Computed values

HISS run on monoclinic HfO2 in P21/c, F on O's site next to interstitial H, on the O site with 4 Hf neighbours at a mean 2.20 Å, net spin 1 μB at charge -1 and 0 μB at charge -2, in a metastable form at charge -1 (remark: it has rearranged away from the named sites; one charge is never the lowest (negative U); such barriers missed their lab check, and real ones can be far lower) finished: classical capture barrier from the configuration-coordinate curves (electron capture at charge -1) = 0.04 eV, Marcus capture barrier (electron capture at charge -1) = 0.04 eV
r2SCAN+rVV10 run on cluster of 2 Ag atoms on the clean β-Si3N4(0001) surface, lowest form found, unreacted with the surface (remark: this method missed its lab check; the surface is metastable, as it has a lower form; the flat form isn't level) finished: binding energy per atom against isolated adatoms (positive if bound) = 0.08 eV, energy to detach one atom as an isolated adatom = 0.16 eV, energy per atom relative to the bulk metal = 0.59 eV, binding energy per atom against free atoms (positive if bound) = 2.58 eV
transition-state theory on ωB97M-V//r2SCAN+rVV10 run on amorphous Al2O3 with 7.2 OH per 100 Å² of surface, reaction O-H* + Si3H8 → O-SiH(SiH3)2* + H2, 1.11 nm² cell, gas at 10 Pa (remark: r2SCAN+rVV10 missed its lab check on sticking probabilities; a higher saddle may lie on the way; one patch of a glass that a learned potential made; other bonds change too; the slab has a lower form) finished: log10 of the reverse rate constant in s⁻¹ (250 °C) = -0.6, log10 of the reaction probability per collision (250 °C) = -8.7
r2SCAN meta-GGA run on scandium-doped GaN, hexagonal BN-like polymorph with planarity enforced, 50% cation-site doping, clamped to the wurtzite phase's (0001) plane at 0% biaxial strain, one quasi-random Ga24Sc24N48 cell (remark: not checked against measurements) finished: lattice constant a = 3.383 Å, lattice constant c = 4.736 Å
TASK run on vacant N site near the interface of SiO2 on Si3N4, 3.1 Å into the amorphous Si3N4 from interface 1, at a site bonded to 3 Si (remark: one site in one model; the same calculation in HSE06 missed its lab check) finished: transition level above valence band of amorphous Si3N4 (+1/0) = 1.39 eV, transition level above valence band of amorphous Si3N4 (0/-1) = 2.31 eV
transition-state theory on optB88-vdW//r2SCAN+rVV10 run on amorphous Ta2O5 with 4.7 OH per 100 Å² of surface, H2O adsorbed on a full inhibitor layer of aniline (bound by aniline + OH* → C6H6N* + H2O; 3.9 per nm²), 1.27 nm² cell, gas at 10 Pa (remark: r2SCAN+rVV10 missed its lab check on layers' densities and losses; one patch of a glass that a learned potential made; the slab has a lower form) finished: log10 of the equilibrium fractional coverage by the intact molecule, ignoring reactions (250 °C) = -4.3
HSE06 hybrid DFT run on diamond cubic Si, nitrogen–vacancy defect pair (NSi–VSi), charge 0, spin 1/2, about Cs symmetry, nucleus: Si with 4 Si at 2.35 to 2.36 Å, 5.88 Å from the atom with the most spin finished: net spin on the atom (in its Voronoi cell) = 0.015 electrons, net s spin on the atom (in its PAW sphere) = 0.001 electrons, net p spin on the atom (in its PAW sphere) = 0.005 electrons
r2SCAN ΔSCF run on amorphous InGaZnO4 (cooled at 270 K/ps), In atom (neighbours O at 2.09, 2.10, 2.14, 2.23, 2.26 and 2.51 Å; nearest metal Ga at 2.99 Å; 2.77 Å from the defect) at interstitial H (charge +1; as a hydroxyl; nearest metals Ga at 2.3 Å, Zn at 2.5 Å, Zn at 2.7 Å, In at 2.8 Å and In at 3.5 Å) (remark: not checked against measurements; a learned potential made the glass; includes a lasting rearrangement of the glass; without the cell's charged background, about 0.2 eV higher per unit of positive charge) finished: core-level In 3d binding-energy shift (relative to its element's mean in the defect-free film) = 0.05 eV
LC-ωPBE-D3(BJ)/SMD//B3LYP-D4 run on H2F3⁻ attack on a Si(OSiH3)2(OH)-OSiH3 cluster representing SiO2 with Si–O bond rupture in aqueous medium, 3 further explicit waters, etchant at 1 mol/L, associative path (remark: this method missed its lab check) finished: Gibbs energy barrier at 25 °C (largest rise from the reactants or any minimum reached first) = 55.6 kJ/mol, log10 of the Eyring rate per bond in s⁻¹ (25 °C, 1 mol/L of etchant) = 3.1
a collision-limit estimate on CCSD(T)//PBE0-D3(BJ) run on the gas-phase reaction LaCp2(OtBu) → LaCp2 + OtBu (remark: not checked against measurements; a large T1 diagnostic) finished: log10 of an upper bound on the high-pressure rate constant in s⁻¹ (200 °C) = -36.5, log10 of an upper bound on the high-pressure rate constant in s⁻¹ (300 °C) = -26.9, log10 of an upper bound on the high-pressure rate constant in s⁻¹ (400 °C) = -20.3
r2SCAN with HSE06 band edges run on monoclinic GaAl7N8 in Cm, chlorine atom occupying a nitrogen lattice site (ClN), an ordered alloy, on the 4b site with 3 Al + 1 Ga neighbours at a mean 1.90 Å (remark: a lower state may be missing) finished: highest stable charge = 2 e, lowest stable charge = 0.00 e
r2SCAN meta-GGA run on O at the Mo(110)/β-Si3N4(0001) coincidence interface, one solute atom per 1.05 nm², matched at 15:2 surface cells, rotated by 19.5°, Si3N4 strained by 3.6% and 1.5% (remark: not checked against measurements; an idealized interface, with no sites tried inside the Si3N4; the fracture surfaces are metastable; includes a transfer of charge that parted faces wouldn't have) finished: free-surface segregation energy from an interstitial site in bulk Mo (negative if bound) (solute on the Si3N4 fracture surface) = -0.83 eV